| Crystal | Space group | System | Functional | Result |
|---|---|---|---|---|
| tetragonal Cu2GaInTe4 | I-42m | substitutional germanium impurity at the gallium site, 1-in-4 replacement | GGA-PBEsol | ΔE_sub 1.09 eV |
| monoclinic PPd3Sr | C2/m | neutral palladium vacancy (12-fold site), periodic cell with 30 atoms | r²SCAN | largest displacement of a host atom 0.181 angstrom |
| monoclinic Bi4Rh | C2/m | neutral bismuth vacancy, periodic cell with 30 atoms | r2SCAN+rVV10 | DOS within ~0.4 eV of E_F 0.509 states/eV per atom |
| YCu4 | I4/mmm | (001) surface, 4.4 Å film | GGA-PBEsol | surface formation energy 1.28 J/m^2 |